Calculated properties

Within r2SCAN ΔSCF on r2SCAN+rVV10 geometries, a surface Hf atom (bonded to 5 O, and to F and C of the adsorbate; 1.4 Å below the adsorbate-free surface's top heavy atom) beside reacted hexafluorobutadiene (split into C4F4 (on Hf and O) and 2 × F (on Hf)) on clean m-HfO2(001) (0.95 nm⁻² coverage) (remark: its lab check passed, but had no case like this; the surface is metastable, as it has a lower form; other products may be lower; less sure for a transition metal in a compound) is found to have a core-level Hf 4f7/2 binding-energy shift (relative to the substrate's own line) of 0.28 eV, an initial-state part of the Hf 4f7/2 shift (relative to the substrate's own line) of 0.18 eV and a final-state (screening) part of the Hf 4f7/2 shift (relative to the substrate's own line) of 0.10 eV.